Q: What does DFT (r2SCAN) give for a V(Fe)^{0} center (4-fold site) in Fe6SiGe2 in P31m (27-atom cell, from the pure elements)?
A: The formation energy is 0.7 eV.

Task: estimate the r2SCAN+rVV10 result for a neutral Cl vacancy in Cs2RuCl2Br4 in I4/mmm (36-atom cell, from the pure elements).
Answer: formation energy 2.2 eV

Q: What does r2SCAN+D3(BJ)-ATM+SOC give for a V(Cu)^{0} center (site 3 of 4) in Au5Cu7 in C2/m (36-atom cell, Cu-rich) (remark: doubtful: it includes the strain energy of another functional's geometry)?
A: The formation energy is 0.9 eV.

Task: estimate the hybrid DFT (HSE06) result for a neutral Se interstitial in SnGeSe2 in Cm (48-atom cell, from the pure elements) (remark: doubtful: it includes the strain energy of another functional's geometry).
Answer: formation energy 2.2 eV

Task: estimate the DFT (r2SCAN) result for a P(N)^{0} center (next to 3 Al and 1 Ga) in GaAl6N3P4 in R3m (42-atom cell, from the pure elements).
Answer: formation energy -0.2 eV

Q: What does SevenNet-l3i5 (machine-learned potential) give for a neutral La vacancy in SrLa2AlO in P4/mmm (30-atom cell, from the pure elements)?
A: The formation energy is 0.8 eV.

Q: What does r2SCAN+SOC give for a Pt(i)^{0} center in Ba2Pt6SnGe in C2/m (30-atom cell, from the pure elements) (remark: doubtful: it includes the strain energy of another functional's geometry)?
A: The formation energy is 0.8 eV.

Q: What does SevenNet-l3i5 (machine-learned potential) give for a S(Br)^{0} center in a sheet of ZrS2Br2 (30-atom cell, from the pure elements)?
A: The formation energy is 1.1 eV.

Q: What does DFT (PBEsol) give for a V(Si)^{0} center in SiGe in P3m1 (36-atom cell, Si-rich)?
A: The formation energy is 2.5 eV.

Q: What does optB86b-vdW give for a neutral Ag interstitial in CaPd2Ag4 in I4/mmm (28-atom cell, from the pure elements) (remark: doubtful: it includes the strain energy of another functional's geometry)?
A: The formation energy is 2.5 eV.

Q: What does r2SCAN+D3(BJ)-ATM+SOC give for a V(W)^{0} center in WTiC2 in Pmm2 (32-atom cell, from the pure elements) (remark: doubtful: it includes the strain energy of another functional's geometry)?
A: The formation energy is 4.4 eV.

Task: estimate the DFT-LDA result for a Pd(Pt)^{0} center in Ba4PtPd2 in I-42d (28-atom cell, from the pure elements) (remark: doubtful: it includes the strain energy of another functional's geometry).
Answer: formation energy 0.3 eV